O6Si2Sn (space group C222) / MACE-MPA-0+D3(BJ) (machine-learned potential) / formation energy -2.47 eV/atom
Zn3S2Se (space group P3m1), (11-20) surface, 7.7 Å film / LDA (remark: doubtful: it includes the strain energy of another functional's geometry) / E_surf 0.57 J m⁻²